| Compound | Space group | Method | Result |
|---|---|---|---|
| NbNi2B2 | C2/m | DFT-r2SCAN | compression modulus 261 GPa |
| Co2Al9 | P21/c | DFT-r2SCAN | average vacancy-set energy 1.31 eV |
| BiMg2VO6 | Pnma | DFT-r2SCAN | net magnetic moment μ 0.00 μB/atom |
| D019 Ti3Ga | - | DFT-r2SCAN | crystal density 5.47 g/cm^3; energy relative to the most stable decomposition products 0 meV/atom; DOS(EF) 0.60 per eV per atom |